Calculated properties

The (11-1) surface of β-NbON was studied in r²SCAN+rVV10, where its ionization potential (IP) equals 6.56 eV.
Within r²SCAN+rVV10, the (001) surface of Cs4CdZnSn2 (P42/m) is found to have an ionization potential (IP) of 1.68 eV.
The (102) surface of SnGa2ZnN4 (I-42m) was studied in r2SCAN, where its ionization potential (IP) equals 5.29 eV.
Within r2SCAN, the (011) surface of MgAgF5 (Imma) is found to have an ionization potential (IP) of 8.79 eV.
The (100) surface of monoclinic LaS2 was studied in r²SCAN+rVV10, where its ionization potential (IP) equals 5.69 eV.
Within r²SCAN+U+rVV10, the (0001) surface of MnZr2Cl6 (P-3m1) is found to have an ionization potential (IP) of 4.23 eV.
Within r²SCAN+rVV10, the (102) surface of ordered Cd0.25Zn0.75Se (I-42m) is found to have an ionization potential (IP) of 5.97 eV.
Within r2SCAN, the (110) surface of ScTaO4 (P-421m) is found to have an ionization potential (IP) of 7.84 eV.
Within r²SCAN+rVV10, the (101) surface of BaPtC4N4 (P4/mcc) is found to have an ionization potential (IP) of 6.43 eV.
The (001) surface of alpha-PbO (P4/nmm) was studied in r²SCAN+rVV10, where its ionization potential (IP) equals 4.41 eV.
The (100) surface of PbIn2CdP4 (I-4) was studied in r²SCAN+rVV10, where its ionization potential (IP) equals 4.91 eV.
Within r2SCAN, the (010) surface of TiAlBiCaO6 (Pc) is found to have an ionization potential (IP) of 5.85 eV.